DFT results

Within DFT (r2SCAN), Au2Cu2In [C2/m] is found to have an absorption cross section per particle volume (C_abs/V) for a small sphere immersed in water, 400 to 700 nm of 23 μm²/μm³ and an absorption cross section per particle volume (C_abs/V) for a small sphere immersed in water, 700 to 1350 nm of 1.7 μm²/μm³. Ca3Cu3Ga8 [Immm] was studied in DFT (r2SCAN), where its Ca 3d contribution to N(EF) in states per eV per Ca atom equals 0.27, its Cu 3d contribution to N(EF) in states per eV per Cu atom equals 0.074, its Ga 4s contribution to N(EF) in states per eV per Ga atom equals 0.037 and its Ga 4p contribution to N(EF) in states per eV per Ga atom equals 0.23. Within DFT (r2SCAN), Ba2Zn3Al2 [C2/m] is found to have a V/N of 25 Å^3/atom. Within DFT (r2SCAN), Hf3VMn8 [P3m1] is found to have a V/N of 15 Å^3/atom. As4Ba3Na4 [Immm] was studied in r2SCAN+rVV10, where its average Bader charge of Na equals 0.77 e, its average Bader charge of Ba equals 1.27 e and its average Bader charge of As equals -1.72 e. As4HfNi2Rh2Zr2 [Pm] was studied in DFT (r2SCAN), where its electronic density of states N(EF) with SO coupling equals 0.67 per eV per atom. Within DFT (r2SCAN), Y2CuSn [Amm2] (remark: metallic, and in good metals electrons carry most of the heat) is found to have a ratio of bulk modulus to shear modulus of 1.68, a longitudinal sound velocity of 4.60 km s⁻¹, a shear-wave speed cs of 2.65 km s⁻¹, an average acoustic velocity of 2.94 km s⁻¹, a ΘD of 299 K and a minimal lattice thermal conductivity (k_min) of 0.64 W m⁻¹ K⁻¹. Within r2SCAN+rVV10 shifted to the HSE06 gap, CsPbPuI6 [P312] is found to have a refractive index extrapolated to infinite wavelength of 1.90, an ion-clamped dielectric constant of 3.61, a refractive index at a wavelength of 589 nm of 1.96, an optical anisotropy Δn in the long-wavelength limit of 0.019, a birefringence at a wavelength of 589 nm of 0.025 and an Abbe coefficient of 22. HfSrZn4 [P6/mmm] was studied in DFT (r2SCAN), where its average Bader charge of Sr equals 1.39 e, its average Bader charge of Hf equals 1.41 e and its average Bader charge of Zn equals -0.70 e. Within r2SCAN+U+rVV10, AgCl6CuNp [P-31c] is found to have a V/N of 24 Å^3/atom. Al2Pd2Sr [P4/nmm] was studied in DFT (r2SCAN), where its width of the energy range where the principal components of Re ε differ in sign equals 0.00 eV and its interband ε2 averaged over 800–2500 nm equals 44. Within hybrid DFT (HSE06), LiZnCl3 [Cmc21] is found to have a computed E_gap of 5.9 eV.